C11H12N2O4S in No. 2
functional: r2SCAN+rVV10 shifted to the HSE06 gap
refractive index at 589 nm (at 33° from a): 1.59
refractive index at 589 nm (at 11° from b): 1.88
refractive index at 589 nm (at 49° from c): 1.90

NaBiZn2F8 in Cmmm
functional: r2SCAN shifted to the HSE06 gap
refractive index at 589 nm (along a): 1.60
refractive index at 589 nm (along b): 1.58
refractive index at 589 nm (along c): 1.61

FO4PV in No. 2
functional: r2SCAN+U shifted to the HSE06 gap
refractive index at 589 nm (at 60° from a): 1.85
refractive index at 589 nm (at 15° from b): 2.06
refractive index at 589 nm (at 30° from a): 2.15

GaVBr4 in C2/m
functional: r2SCAN+U+rVV10 shifted to the HSE06 gap
refractive index at 589 nm (at 41° from c): 2.29
refractive index at 589 nm (along b): 2.46
refractive index at 589 nm (at 24° from a): 2.80

C14H15N5S2 in No. 2
functional: r2SCAN+rVV10 shifted to the HSE06 gap
refractive index at 589 nm (at 23° from a): 1.74
refractive index at 589 nm (at 41° from b): 1.96
refractive index at 589 nm (at 52° from b): 2.19

C4H6HgN8 in I41/a
functional: r2SCAN+rVV10 shifted to the HSE06 gap
refractive index at 589 nm (across c): 1.76
refractive index at 589 nm (along c): 1.72

Br4CsOOs in No. 12
functional: r2SCAN+rVV10 shifted to the HSE06 gap
refractive index at 589 nm (along b): 0.87
refractive index at 589 nm (at 5° from a): 2.04
refractive index at 589 nm (nearly perpendicular to the ab plane): 2.72

Co2Mn3S8 in No. 12
functional: r2SCAN shifted to the HSE06 gap
refractive index at 589 nm (along b): 3.80
refractive index at 589 nm (at 42° from c): 3.58
refractive index at 589 nm (at 23° from a): 4.30

O8SnTi3 in No. 3
functional: r2SCAN shifted to the HSE06 gap
refractive index at 589 nm (along b): 2.28
refractive index at 589 nm (nearly perpendicular to the ab plane): 2.39
refractive index at 589 nm (at 10° from a): 2.42

F8LiPbW in No. 82
functional: r2SCAN+U shifted to the HSE06 gap
refractive index at 589 nm (across c): 1.69
refractive index at 589 nm (along c): 1.76

Ba5Nb2O10 in No. 36
functional: r2SCAN shifted to the HSE06 gap
refractive index at 589 nm (along a): 2.03
refractive index at 589 nm (along b): 2.06
refractive index at 589 nm (along c): 2.06

CaCrF6In2 in No. 59
functional: r2SCAN+U shifted to the HSE06 gap
refractive index at 589 nm (along a): 1.86
refractive index at 589 nm (along b): 1.83
refractive index at 589 nm (along c): 1.83

C7H5F2NO2 in No. 19
functional: r2SCAN+rVV10 shifted to the HSE06 gap
refractive index at 589 nm (along a): 1.78
refractive index at 589 nm (along b): 1.75
refractive index at 589 nm (along c): 1.80

BrClRh2S2 in No. 8
functional: r2SCAN+rVV10 shifted to the HSE06 gap
refractive index at 589 nm (nearly perpendicular to the bc plane): 2.98
refractive index at 589 nm (at 5° from c): 3.55
refractive index at 589 nm (along b): 3.65

InLaMnSe3 in No. 62
functional: r2SCAN+rVV10 shifted to the HSE06 gap
refractive index at 589 nm (along a): 3.47
refractive index at 589 nm (along b): 3.46
refractive index at 589 nm (along c): 3.72

Ba2MgB2S6 in C2/m
functional: r2SCAN shifted to the HSE06 gap
refractive index at 589 nm (at 14° from c): 2.05
refractive index at 589 nm (along b): 2.36
refractive index at 589 nm (at 15° from a): 2.41

Br5Cs2GeLi in No. 36
functional: r2SCAN+rVV10 shifted to the HSE06 gap
refractive index at 589 nm (along a): 2.00
refractive index at 589 nm (along b): 1.96
refractive index at 589 nm (along c): 1.93

Rb2AcUTe4 in P2/m
functional: r2SCAN+rVV10 shifted to the HSE06 gap
refractive index at 589 nm (along b): 2.21
refractive index at 589 nm (nearly perpendicular to the ab plane): 2.31
refractive index at 589 nm (at 3° from a): 2.36

Bi2S4Zn in No. 12
functional: r2SCAN shifted to the HSE06 gap + spin-orbit coupling
refractive index at 589 nm (at 15° from c): 3.81
refractive index at 589 nm (at 10° from a): 4.13
refractive index at 589 nm (along b): 4.57

F6NbV in No. 2
functional: r2SCAN+U shifted to the HSE06 gap
refractive index at 589 nm (at 16° from b): 1.66
refractive index at 589 nm (at 55° from c): 1.94
refractive index at 589 nm (at 39° from c): 2.18

InO6PdTa in No. 102
functional: r2SCAN shifted to the HSE06 gap
refractive index at 589 nm (across c): 2.62
refractive index at 589 nm (along c): 2.79

O8PaTi2U in No. 1
functional: r2SCAN+U shifted to the HSE06 gap
refractive index at 589 nm (at 24° from a): 2.17
refractive index at 589 nm (at 27° from b): 2.56
refractive index at 589 nm (at 61° from c): 2.84

Ag2As2KNa3 in No. 6
functional: r2SCAN shifted to the HSE06 gap
refractive index at 589 nm (along b): 3.91
refractive index at 589 nm (at 35° from c): 3.10
refractive index at 589 nm (at 46° from a): 4.18

AlK6P3 in No. 11
functional: r2SCAN+rVV10 shifted to the HSE06 gap
refractive index at 589 nm (along b): 2.48
refractive index at 589 nm (at 4° from c): 2.86
refractive index at 589 nm (nearly perpendicular to the bc plane): 3.09

Fe2MgO6S2Sr4 in No. 115
functional: r2SCAN shifted to the HSE06 gap
refractive index at 589 nm (across c): 2.15
refractive index at 589 nm (along c): 2.03

Br5CsNa4 in No. 12
functional: r2SCAN+rVV10 shifted to the HSE06 gap
refractive index at 589 nm (nearly perpendicular to the bc plane): 1.69
refractive index at 589 nm (along b): 1.69
refractive index at 589 nm (at 10° from c): 1.71

C8H12N6NiO6 in No. 14
functional: r2SCAN+rVV10 shifted to the HSE06 gap
refractive index at 589 nm (nearly perpendicular to the ab plane): 1.52
refractive index at 589 nm (along b): 1.66
refractive index at 589 nm (at 8° from a): 1.69

C15H16ClN3O4 in P-1
functional: r2SCAN+rVV10 shifted to the HSE06 gap
refractive index at 589 nm (at 51° from c): 1.68
refractive index at 589 nm (at 11° from b): 1.75
refractive index at 589 nm (at 37° from a): 1.97

NpPu2Rb2S6 in No. 12
functional: r2SCAN+rVV10 shifted to the HSE06 gap
refractive index at 589 nm (nearly perpendicular to the ab plane): 2.09
refractive index at 589 nm (along b): 3.24
refractive index at 589 nm (at 3° from a): 3.29

CsNa3U4Mo2O20 in P-1
functional: r2SCAN shifted to the HSE06 gap + spin-orbit coupling
refractive index at 589 nm (at 10° from c): 1.98
refractive index at 589 nm (at 18° from a): 1.99
refractive index at 589 nm (at 17° from b): 2.00

NaAu(CN3S2)2·3H2O in No. 2
functional: r2SCAN+rVV10 shifted to the HSE06 gap
refractive index at 589 nm (at 3° from a): 1.85
refractive index at 589 nm (at 6° from c): 2.14
refractive index at 589 nm (perpendicular to the ac plane): 2.26

Mg3MnTe4 in No. 115
functional: r2SCAN+rVV10 shifted to the HSE06 gap
refractive index at 589 nm (across c): 2.42
refractive index at 589 nm (along c): 2.39